formula, symmetry, functional, result
InCrBr3, P21/c, r²SCAN+U+rVV10, dNN(Cr–Br) 2.53 Å; dNN(In–Br) 3.14 Å
C17H15ClO2S, P-1, r²SCAN+rVV10, dNN(C–H) 1.08 Å; distance between nearest carbon atoms 1.37 Å; dNN(C–O) 1.37 Å; dNN(O–S) 1.50 Å; dNN(C–Cl) 1.74 Å